Simulation summary

BEEF-vdW gives monoclinic Bi3RuFe2O9 in C2/m, No. 12 (remark: doubtful: it includes the strain energy of another functional's geometry) a formation energy of -1.0 eV/atom.
rev-vdW-DF2 predicts that monoclinic TiSn2S4Se2 in C2/m, No. 12 has a formation energy of -0.7 eV/atom.
RPA@r²SCAN predicts that hexagonal V3Al in P63/mmc, No. 194 has a formation energy of -0.1 eV/atom.
PBEsol predicts that Sc3SnO in Pm-3m has a formation energy of -1.6 eV/atom.
PBEsol predicts that monoclinic RuPN in Cm, No. 8 has a formation energy of -0.3 eV/atom.
HSE06 predicts that monoclinic ordered Zr0.75Hf0.25Se0.5Te1.5 in P2/m, No. 10 (remark: doubtful: it includes the strain energy of another functional's geometry) has a formation energy of -1.2 eV/atom.
PET-OMat-S (machine-learned potential) predicts that monoclinic ordered Hf0.5Zr0.5W2MoC3 in Pm, No. 6 has a formation energy of -0.3 eV/atom.
HSE06 predicts that monoclinic ordered Sr0.5Ca0.5AgO2 in C2/m, No. 12 has a formation energy of -1.5 eV/atom.
PET-OMAD-S (machine-learned potential) predicts that orthorhombic Ba4SbI5 in Immm, No. 71 has a formation energy of -1.7 eV/atom.
LDA gives MnFeCoNi in I-4m2 (remark: doubtful: it includes the strain energy of another functional's geometry) a formation energy of 0.0 eV/atom.
MS1 predicts that monoclinic Pb2GeSe4 in P21/m, No. 11 (remark: doubtful: it includes the strain energy of another functional's geometry) has a formation energy of -0.4 eV/atom.
PBEsol predicts that monoclinic ordered Zn0.5Cd0.5S2 in P21/c, No. 14 has a formation energy of -0.4 eV/atom.
SevenNet-l3i5 (machine-learned potential) predicts that K3TeO3F3 in R3 has a formation energy of -2.0 eV/atom.
RPA@r²SCAN gives orthorhombic gallium vanadate in Cmmm, No. 65 a formation energy of -2.1 eV/atom.
SCAN predicts that hexagonal Ga3O in P6322, No. 182 (remark: doubtful: it includes the strain energy of another functional's geometry) has a formation energy of -0.3 eV/atom.
LDA predicts that MoZrN2 in P-6m2 (remark: doubtful: it includes the strain energy of another functional's geometry) has a formation energy of -1.5 eV/atom.
LDA predicts that Fe2Ni9Pb in P4/mmm (remark: doubtful: it includes the strain energy of another functional's geometry) has a formation energy of 0.1 eV/atom.
r²SCAN-L predicts that trigonal sodium titanium disulfide in P-3m1, No. 164 has a formation energy of -1.5 eV/atom.
r²SCAN+D3(BJ) predicts that monoclinic NbZr2Se3Te2S in Cm, No. 8 has a formation energy of -1.2 eV/atom.
MACE-MPA-0 (machine-learned potential) predicts that triclinic ordered Ta1.5Nb0.5SnO6 in P1, No. 1 has a formation energy of -2.6 eV/atom.
MACE-MPA-0 (machine-learned potential) gives CsLiIrCl6 in P312 a formation energy of -1.2 eV/atom.
optPBE-vdW gives tetragonal ScNi4As2 in P42/mnm, No. 136 a formation energy of -0.5 eV/atom.
PBEsol+D3(BJ) gives cubic ordered Mg1.75Cd0.25Si in P-43m, No. 215 (remark: doubtful: it includes the strain energy of another functional's geometry) a formation energy of -0.1 eV/atom.
PBEsol gives SnAl2GeP4 in Fmm2 a formation energy of -0.2 eV/atom.
SevenNet-0 (machine-learned potential) predicts that rhombohedral Cr2ZnC in R-3m, No. 166 has a formation energy of -0.1 eV/atom.
MACE-MPA-0 (machine-learned potential) predicts that monoclinic Mg2TaN3 in C2/c, No. 15 has a formation energy of -1.2 eV/atom.
HSE06 predicts that tetragonal La2Zn5Ga3 in P-4m2, No. 115 has a formation energy of -0.5 eV/atom.
PBEsol predicts that orthorhombic SrPdNiAl5 in Imm2, No. 44 has a formation energy of -0.6 eV/atom.
SCAN predicts that tetragonal Au2HgGeS4 in I-42m, No. 121 has a formation energy of -0.1 eV/atom.
r²SCAN+D3(BJ) gives monoclinic ScS2 in C2/m, No. 12 a formation energy of -1.9 eV/atom.
PBEsol predicts that tetragonal NbRu2Al3 in P4/mmm, No. 123 has a formation energy of -0.5 eV/atom.
PBEsol predicts that Ba4Ga in I4/m has a formation energy of -0.2 eV/atom.